Simulation summary

PET-OMat-S+D3(BJ) (machine-learned potential) predicts that Sb$_3$AsS$_2$Se$_4$ (Cm, #8) (remark: doubtful: the cell and its end members may not have kept one structure) has an energy of mixing from Sb2SSe2 and As2SSe2 in the R-3m structure of 9.160 meV/atom.